First-principles data

bare W(110), S atom (bonded to 4 W of the surface) of reacted SOCl2 (split into S (on W), O (on W) and 2 × Cl (on W)), coverage 0.88 per nm² by r²SCAN+rVV10 (remark: other products may be lower) -> closest S–W contact distance to the surface 2.39 Å, longest adsorbate–surface S–W bond 2.78 Å, vertical offset Δz from the highest non-H atom of the pre-adsorption surface 1.7 Å